Calculated properties

With r2SCAN meta-GGA, we obtain for ilmenite cadmium metatitanate (pressure: 6 GPa) a lattice constant a of 5.219 Å, a lattice constant c of 14.66 Å, a density of 6.002 g/cm³, a mean distance to the nearest neighbour of 1.943 Å, a shortest distance from Cd to its first shell of neighbours of 2.200 Å and a longest distance from Cd to its first shell of neighbours of 2.389 Å. In experiments on CdTiO3 (E2_2 (ilmenite type), R-3) at ambient pressure, a = 5.26, c = 14.94 Å. In experiments on CdTiO3 (ilmenite, R-3) at ambient pressure, the density is 5.8 g/cm³. With MACE-MPA-0 (machine-learned potential), we obtain for Sc2FeIr2CoAl2 (P-4m2) a lowest optical phonon at the zone centre (negative if imaginary) of 100.8 cm⁻¹. Calculations on La$_{4}$Zr$_{3}$TiBi$_{2}$Sb$_{2}$ (C2) with r²SCAN+D3(BJ)-ATM (remark: doubtful: it includes the strain energy of another functional's geometry) yield a formation energy of -0.8 eV per atom. With MACE-MPA-0 (machine-learned potential), we obtain for ordered Si$_{0.1}$Ge$_{0.9}$ (I-4m2) a lowest optical phonon at the zone centre (negative if imaginary) of 66.36 cm⁻¹. Calculations on Y$_{2}$WMoGe$_{2}$C (Cm) with r2SCAN meta-GGA yield a formation energy of -0.6 eV per atom. Calculations on C$_{7}$H$_{5}$IO$_{2}$ (P2$_{1}$) with HSE06+D3(BJ) (remark: doubtful) yield a hole mass (harmonic mean over directions) of 1.967 m_e. Calculations on MgSb4O8 (P-1) with WC yield a hole mass (harmonic mean over directions) of 1.529 m_e. With DFT (PBEsol), we obtain for ordered Cd$_{0.5}$Zn$_{0.5}$S (P3m1) (-2% biaxial strain parallel to (0001)) a lattice constant a of 3.859 Å, a lattice constant c of 19.89 Å, a density of 4.698 g/cm³, a mean distance to the nearest neighbour of 2.371 Å, a shortest distance from S to its first shell of neighbours of 2.306 Å and a longest distance from S to its first shell of neighbours of 2.501 Å.